Crystal, Symmetry, Theory, Result
defect chalcopyrite In2Te4Zn, -, SCAN, E_f -0.4 eV atom⁻¹
P2Pd3S8, P-3m1, r2SCAN meta-GGA, calculated Eg^dir 1.85 eV